Computed values

the reaction Ru(CH3)Cp(CO)2* → Ru(CH2)Cp(CO)2* + H* on Ru(0001) precovered with 6.3 CH3 per nm², 1.59 nm² cell | r2SCAN+rVV10//rev-vdW-DF2 (remark: the same calculation in rev-vdW-DF2 missed its lab check on clean surfaces' barriers; the barrier may be too high, as the path starts above the reactants' lowest state; the layer rearranges into a higher form than its reference, and a lower one may exist; the search may have missed a lower arrangement of the layer; any barrier to entering the layer is left out) | apparent activation energy relative to the gas-phase reactant: -0.92 eV
the reaction Ru(EtCp)2* → Ru(cyclo[C(CHCH3)CHCHCHCH])(EtCp)* + H* on Al-terminated RuAl(100) precovered with 22.3 Ru per nm², 1.61 nm² cell | r2SCAN+rVV10//rev-vdW-DF2 (remark: the same calculation in rev-vdW-DF2 missed its lab check on clean surfaces' barriers; may include the slab's own magnetism; the search may have missed a lower arrangement of the layer) | apparent activation energy relative to the gas-phase reactant: -5.19 eV